Calculated properties

r2SCAN meta-GGA run on CFeNb [P4/nmm] finished: shear modulus = 148 GPa, E = 366 GPa
r²SCAN+U run on BiO₇W₂ [P2/c] finished: shear modulus = 66 GPa, E = 162 GPa
r²SCAN+U run on O₆SiV₃ [I4₁/amd] finished: shear modulus = 72 GPa, E = 186 GPa
r2SCAN meta-GGA run on ScZnCH [R-3m] finished: shear modulus = 97 GPa, E = 235 GPa
r2SCAN meta-GGA run on Fe₇OsPt₈ [I4/mmm] finished: shear modulus = 96 GPa, E = 252 GPa
r2SCAN meta-GGA run on FeIn₆Rh [Pmn2₁] finished: shear modulus = 44 GPa, E = 110 GPa
r²SCAN+rVV10 run on Ag₄Hg₃Se₉Sn₂ [P1] finished: shear modulus = 10 GPa, E = 27 GPa
r2SCAN meta-GGA run on InRu2O6 [P42/mnm] finished: shear modulus = 89 GPa, E = 237 GPa
r2SCAN meta-GGA run on CaSn₈ [R-3m] finished: shear modulus = 26 GPa, E = 64 GPa
r2SCAN meta-GGA run on Fe₃N₃Ti₂ [I4/mmm] finished: shear modulus = 112 GPa, E = 267 GPa
DFT (PBEsol) run on B₂CoNi₄Pd [Pmn2₁] finished: shear modulus = 79 GPa, E = 215 GPa
r²SCAN+rVV10 run on CoIn₂Te₄ [P3m1] finished: shear modulus = 12 GPa, E = 33 GPa
r²SCAN+rVV10 run on Ag₂GaIO₆ [R3] finished: shear modulus = 16 GPa, E = 47 GPa
r2SCAN meta-GGA run on Ba2CrMn2P2O2 [P4/mmm] finished: shear modulus = 50 GPa, E = 121 GPa
r²SCAN+U run on CoF₄Li [I4₁md] finished: shear modulus = 18 GPa, E = 51 GPa
r2SCAN meta-GGA run on Ti8C2N3 [C2/m] finished: shear modulus = 111 GPa, E = 279 GPa